Calculated properties

With PBE, we obtain for Na2SeO (P31m) a density of 2.902 g/cm3, a mean nearest-neighbour distance of 2.113 Å, a lattice parameter a of 7.509 Å, a c-axis lattice parameter of 4.955 Å and a mean radius of the first coordination shell around the selenium site of 1.881 Å.
With PBE, we obtain for AuCrS2 (P-3m1) a density of 7.498 g/cm3, a mean nearest-neighbour distance of 2.520 Å, a lattice parameter a of 3.610 Å, a c-axis lattice parameter of 6.144 Å and a mean distance d_avg of the 6 nearest atoms from the S site of 2.598 Å.
Calculations on Ru3Co (R-3m) with PBEsol yield a density of 11.82 g/cm3, a mean nearest-neighbour distance of 2.580 Å, a lattice parameter a of 2.634 Å, a c-axis lattice parameter of 25.40 Å and a mean distance d_avg of the 12 nearest atoms from the Co site of 2.598 Å.
Experimentally, WGe2 (MoSi2 type, I4/mmm) has a density of 12.1 g/cm³ (X-ray density, Ge-rich limit of homogeneity range, X-ray powder diffraction). With r²SCAN, we obtain for tungsten digermanide (P6222) a density of 12.09 g/cm3, a mean nearest-neighbour distance of 2.649 Å, a lattice parameter a of 4.809 Å, a c-axis lattice parameter of 6.772 Å and a mean distance d_avg of the 10 nearest atoms from the Ge site of 2.725 Å.